Calculated properties

PBEsol run on ScTiCu4Al2 in I41/amd, (110) surface, 10.7 Å film finished: density of states N(E) averaged over approximately EF ± 0.2 eV = 0.548 states/eV per atom
AM05 run on CrRu5Al4 in P4/mmm, (110) surface, 8.4 Å film finished: density of states N(E) averaged over approximately EF ± 0.2 eV = 0.951 states/eV per atom, spin polarization near EF = 20.43 %, largest atomic spin magnetic moment = 2.117 μB
r²SCAN run on Ir8Pt (100) in I4/mmm, t_film = 4.1 Å finished: density of states N(E) averaged over approximately EF ± 0.2 eV = 1.626 states/eV per atom
PBEsol run on Ru4CuAl5 in P4/mmm finished: density of states N(E) averaged over approximately EF ± 0.2 eV = 0.570 states/eV per atom, G_Hill = 104.7 GPa, Young's modulus (Voigt–Reuss–Hill average) = 266.7 GPa, elastic constant C11 = 301.1 GPa, elastic constant C12 = 151.6 GPa, elastic constant C13 = 134.0 GPa
BLYP run on MgIrGe (10-10) in P-62m, t_film = 22.8 Å finished: density of states N(E) averaged over approximately EF ± 0.2 eV = 0.421 states/eV per atom
LDA run on Ba2Rh in P-3m1 finished: density of states N(E) averaged over approximately EF ± 0.2 eV = 0.595 states/eV per atom, mean Fermi velocity ⟨vF⟩ = 5.079 10⁵ m/s
HSE06 run on XA-type Mn2CoGa (110), t_film = 6.0 Å finished: density of states N(E) averaged over approximately EF ± 0.2 eV = 0.274 states/eV per atom, spin polarization near EF = 22.67 %, largest atomic spin magnetic moment = 3.978 μB
mBEEF run on LaPtPdGa2 (100) in P4/nmm, t_film = 8.6 Å finished: density of states N(E) averaged over approximately EF ± 0.2 eV = 0.658 states/eV per atom